Computed values

tetragonal OsK2O2Cl4 (space group No. 139), (101) surface, 10.8 Å thick
functional: HSE
calculated smallest valence-to-conduction band gap at the same k-point: 3.360 eV

monoclinic Cu2ThBa2S5 (space group No. 12), (010) surface, 6.1 Å thick
functional: r²SCAN
ionisation energy: 3.59 eV

triclinic Pd3As (space group No. 1)
functional: HSEsol
near-Fermi-level density of states (DOS, window half-width ≈ 0.4 eV): 0.321 states/eV per atom

rhombohedral PbTi8O9 (space group No. 160), dopants far apart
functional: r²SCAN
near-Fermi-level density of states (DOS, window half-width ≈ 0.4 eV): 0.320 states/eV per atom
energy change ΔE on forming the pair from isolated defects: -0.356 eV

rhombohedral AlGa2BAs4 (space group No. 160), (11-20) surface, 9.6 Å thick
functional: r²SCAN
ionisation energy: 5.21 eV

MgTl2SnTe4 (space group I-42m), Sb substituting for Sn, 1 in 4
functional: HSE
remark: doubtful
calculated energy separation between the highest filled and lowest empty states: 0.189 eV

InAl3Sb2As2 (space group P1)
functional: GGA-PBEsol
volume: 27.1 Å^3/atom

orthorhombic SnCdPbTe3 (space group No. 44), (100) surface, 4.4 Å thick
functional: HSE
ionisation energy: 4.81 eV

orthorhombic Ga5In2As2Sb5 (space group No. 44), neutral point defect As_Sb (next to 4 Ga), vs. pure elements, 28 atoms/cell
functional: GGA-PBEsol
formation energy: -0.19 eV

monoclinic Mo8Nb2Ta (space group No. 12)
functional: HSE
remark: doubtful: it includes the strain energy of another functional's geometry
heat of formation: -0.10 eV atom⁻¹

monoclinic VTa2O6 (space group No. 12), (010) surface, 5.6 Å thick
functional: HSE
mean nearest-neighbour (NN) spacing: 1.884 angstrom
vertical distance between the film's topmost and bottommost nuclei: 4.513 angstrom
shortest interatomic distance: 1.770 angstrom

tetragonal Pb4Se3Te (space group No. 123), (110) surface, 15.5 Å thick
functional: GGA-PBEsol
conduction band minimum below the vacuum level: 4.06 eV

trigonal Al2Cu3CoHf2 (space group No. 156), neutral point defect Al_i, 32 atoms/cell
functional: r²SCAN
near-Fermi-level density of states (DOS, window half-width ≈ 0.4 eV): 0.399 states/eV per atom

Mn2Co21B6 (space group Fm-3m)
functional: SOGGA11
remark: doubtful: it includes the strain energy of another functional's geometry
heat of formation: -0.14 eV atom⁻¹

AuNb2, (100)-oriented film, ~8 Å thick, outermost Nb replaced by W
functional: GGA-PBEsol
remark: doubtful: the average over energy may be far from the value at the Fermi level itself, and can even change the other way
near-Fermi-level density of states (DOS, window half-width ≈ 0.2 eV): 0.830 states/eV per atom

tetragonal Al5P4Sb (space group No. 82), (100) surface, 17.7 Å thick
functional: rev-vdW-DF2
ionisation energy: 5.17 eV